At the HSE06-D3(BJ)//r2SCAN+rVV10 level, the ligand transfer F* + AlH(CH3)2 → H* + AlF(CH3)2, which hands H to a top Hf atom (originally bonded to 5 F and 1 O) on amorphous HfO2 with 6.7 F per nm² (1.19 nm² cell) (remark: not checked against measurements; one patch of a glass that a learned potential made; the surface is metastable, as it has a lower form) shows an adsorption energy of the reactant in the initial state, negative when bound of -2.11 eV, an energy change of reaction, separated reactants to products after desorption of 0.22 eV, an energy of the adsorbed products relative to the separated reactants, before desorption of -1.47 eV and a desorption energy of the gaseous reaction product of 1.69 eV. According to harmonic transition-state theory on r2SCAN+rVV10//rev-vdW-DF2, cyclo[C(C(CH<sub>2</sub>)(CH<sub>3</sub>))CHCHC(CH<sub>2</sub>)CHCH](ads) → cyclo[C(C(CH)(CH<sub>3</sub>))CHCHC(CH<sub>2</sub>)CHCH](ads) + H(ads) on Ru(0001) (remark: the same calculation in rev-vdW-DF2 missed its lab check on barriers) has a lg(k<sub>fwd</sub>/s⁻¹) at 200 °C of 8.5, a lg(k<sub>fwd</sub>/s⁻¹) at 300 °C of 9.3, a lg(k<sub>fwd</sub>/s⁻¹) at 400 °C of 9.9 and a common logarithm of the rate constant of the back reaction in s⁻¹ per site, at 300 °C and unit coverages of 6.1. According to r2SCAN ΔSCF on r2SCAN+rVV10 geometries, a C atom (in C8H10O2Ru; bonded to O and Ru, and to 3 W of the surface; C-O 1.31 Å, C-Ru 2.03 Å, C-surface W 2.19 to 2.33 Å) of reacted tricarbonyl(2,3-dimethylbutadiene)ruthenium (split into C8H10O2Ru (on W) and CO (on W)) on W(110) (clean surface) (0.88 nm⁻² coverage) (remark: its lab check passed, but had no case like this; other products may be lower) has a C 1s core-electron binding energy (CEBE) from E<sub>F</sub> on a scale anchored to one measured line of 284.84 eV. At the B3LYP-D4/C-PCM level, the aqueous reaction SiF<sub>3</sub>-NH<sub>2</sub> + HF<sub>2</sub>⁻ (Si–N scission, SiN_x cluster model) (3 additional explicit water molecules, 1 M etchant, associative mechanism) (remark: this method missed its lab check; another path, with a much lower barrier, may be taken instead; ωB97M-V's Si-N barriers are far below those from measured etch rates) shows a free-energy increase ΔG at 25 °C between the two states identified by ωB97M-V as setting the barrier of 47.8 kJ mol⁻¹. At the HSE06 on r2SCAN geometries (VASP) level, Li interstitial at the (111) ISF in GaAs (F-43m) (q = +1, with respect to the lowest-energy bulk site on the polar fault's low-energy side) (remark: not checked against measurements; a relaxation didn't converge; uncertain by about 0.005 eV from the potential step across the fault) shows a site energy at 1.6 Å from the fault center toward the cation face, next to 3 As and 3 Ga of -0.020 eV. According to PBEsol, randomly placed interstitial O atoms in NbSi2 (P6222) (12.2 per 100 lattice sites) has a N(E<sub>F</sub>) of 0.33 states/(eV atom). At the HSE06-D3(BJ)//r2SCAN+rVV10 level, the reaction [C6H5N]H* + Ru(EtCp)2 → [C6H5N]Ru(EtCp)* + EtCpH (Ru(EtCp)2 = bis(ethylcyclopentadienyl)ruthenium) at a full inhibitor layer of aniline (bound by aniline + OH* → C6H6N* + H2O; 3.9 per nm²), less one molecule per cell, on a-Ta<sub>2</sub>O<sub>5</sub> (4.7 OH/nm²) (slab cell with a surface area of 1.27 nm²) (remark: not checked against measurements; crowded by its periodic images; one patch of a glass that a learned potential made; the slab has a lower form) shows a transition-state energy relative to the adsorbed state of 3.02 eV. According to r²SCAN, a Zn atom (bonded to 4 O; 2.42 Å from the defect) at interstitial H (charge +1; as a hydroxyl; nearest metals Zn at 2.4 Å, Zn at 2.5 Å, In at 2.6 Å, In at 2.8 Å and Ga at 3.3 Å) in amorphous InGaZnO<sub>4</sub> generated with a cooling rate of 3 K/ps (remark: not checked against measurements; a learned potential made the glass; without the cell's charged background, about 0.2 eV higher per unit of positive charge; with the core hole its sign may differ) has a Zn 1s XPS binding energy shift (initial-state approximation) referenced to the mean of all Zn sites in the defect-free film of 0.49 eV and a defect-induced initial-state shift in the Zn 1s binding energy of the same atom of 0.15 eV.